DFT results

Calculations on the point defect Be_N in WN (Pm3̄m, #221) with r2SCAN yield a partial charge on beryllium from Bader analysis of 1.74 e, a Be magnetic moment of 0 μ_B, a relaxation volume of 2.3 Å3 and a shortest Be-N interatomic distance of 1.81 Å.
With r2SCAN, we obtain for the point defect Be_Si in Ni₃Si (Pm3̄m, #221) a partial charge on beryllium from Bader analysis of 1.52 e, a Be magnetic moment of 0.02 μ_B, a relaxation volume of -2.1 Å3 and a shortest Be-Ni interatomic distance of 2.44 Å.
Calculations on Beᵢ migration in TiB₂ (P6/mmm, #191) with r2SCAN yield a q_Bader(Be) at the transition state of 1.30 e, a magnetic moment of Be at the transition state of 0 μ_B, a V_rel (saddle point) of 9.3 Å3, a d_min(Be-B) at the TS of 1.75 Å and a d_min(Be-Ti) at the TS of 1.95 Å.
Calculations on the point defect Be_Zr in ZrSi₂ (Cmcm, #63) with r2SCAN yield a partial charge on beryllium from Bader analysis of 1.53 e, a Be magnetic moment of 0 μ_B, a relaxation volume of -2.8 Å3 and a shortest Be-Si interatomic distance of 2.27 Å.
With r2SCAN, we obtain for the Be_Al-O_N complex in wurtzite AlN (P6₃mc, #186) (charge 0, atom: Be with 3 N at 1.72 Å, part of the defect) a QTAIM atomic charge of Be in the ground state of 1.69 e.
With r2SCAN, we obtain for the Be_Ga-Cl_O complex in monoclinic Ga₂O₃ (charge +2, on the O site with 3 Ga at 1.84 to 1.94 Å and the Ga site with 4 O at 1.84 to 1.87 Å, atom: Be with 3 O at 1.57 to 1.62 Å and 1 Cl at 2.31 Å, part of the defect) (remark: the ground state's spin is unsure) a QTAIM atomic charge of Be in the ground state of 1.73 e.
With r2SCAN, we obtain for the Li_Be-Hᵢ complex in wurtzite BeO (P6₃mc, #186) (charge 0, atom: Be with 4 O at 1.62 to 1.72 Å and 1 Li at 2.16 Å, 2.2 Å from the defect) a QTAIM atomic charge of Be in the ground state of 1.72 e and a shift in the QTAIM atomic charge of Be from its value in the defect-free crystal of 0.00 e.
With r2SCAN, we obtain for the point defect Be_N in Nb₂N (P3̄1m, #162) (most stable of the symmetry-inequivalent sites) a partial charge on beryllium from Bader analysis of 0.24 e, a Be magnetic moment of 0 μ_B, a relaxation volume of 6.3 Å3 and a shortest Be-Nb interatomic distance of 2.27 Å.
Calculations on the Zn_Ga-Beᵢ complex in wurtzite GaN (charge +1, atom: Be with 3 N at 1.65 to 1.75 Å, 1 Zn at 2.23 Å and 4 Ga at 2.27 to 2.61 Å, part of the defect) with r2SCAN yield a QTAIM atomic charge of Be in the ground state of 1.68 e.